Calculated properties

oxygen at the Σ5 [001](310) symmetrical tilt grain boundary in fcc copper, interstitial dopant, areal concentration 4.95×10¹⁸ m⁻²; LAK + Landauer transport (remark: the same calculation in r2SCAN missed its lab check on pure metals' clean boundaries); solute-induced increase in specific grain boundary resistance 0.793 fΩ m²; area-normalized resistance 0.950 fΩ m²; mean electron reflection probability 52.0 %; Landauer conductance per unit area 0.5473 ×10¹⁵ S/m²
Ni at the Σ7 (21-30)[0001] symmetric tilt grain boundary in hcp Ru, substituting for Ru, 3.28 solute atoms per nm²; PBEsol + Landauer transport (remark: the same calculation in r2SCAN missed its lab check on pure metals' clean boundaries; the solute changed the boundary's structure; may not be converged); solute-induced increase in specific grain boundary resistance -0.017 fΩ m²; area-normalized resistance 0.562 fΩ m²; mean electron reflection probability 45.0 %; Landauer conductance per unit area 0.8009 ×10¹⁵ S/m²
bcc Mo Σ9 (114)[1-10] symmetrical tilt grain boundary containing Ru, on Mo sites, solute coverage 2.37 atoms/nm²; LAK + Landauer transport (remark: the same calculation in r2SCAN missed its lab check on pure metals' clean boundaries; may not be converged); solute-induced increase in specific grain boundary resistance 0.006 fΩ m²; area-normalized resistance 0.965 fΩ m²; mean electron reflection probability 53.3 %; Landauer conductance per unit area 0.5526 ×10¹⁵ S/m²
P solutes at the symmetric Σ11 (113)[1-10] tilt boundary in fcc Rh, interstitial dopant, areal concentration 8.35×10¹⁸ m⁻²; r2SCAN + Landauer transport (remark: this method missed its lab check on pure metals' clean boundaries; the solute changed the boundary's structure; may not be converged); solute-induced increase in specific grain boundary resistance 0.315 fΩ m²; area-normalized resistance 0.509 fΩ m²; mean electron reflection probability 54.5 %; Landauer conductance per unit area 1.071 ×10¹⁵ S/m²